First-principles data

oxidation of the Si-Si bond in the silicon cluster model SiH₂(SiH₃)-SiH₃ by H₂O₂ in aqueous solution, c(etchant) = 1 mol dm⁻³, one-step oxidation, no extra explicit water molecules by ωB97M-V/C-PCM//B3LYP-D4 (remark: this method missed its lab check) => ΔG‡(25 °C, largest rise from reactants or any earlier minimum) 169.2 kJ mol⁻¹, base-10 logarithm of the per-bond Eyring rate in s⁻¹ at 25 °C and an etchant concentration of 1 mol L⁻¹ -16.8